DFT results

At the DFT-PBEsol level, Ga2B5As2Sb5 in R3m shows an energy of formation of 0.35 eV/atom.